vdW-DF-C09 run on HgSbP in R3m finished: cell volume per atom = 23.9 Å³/atom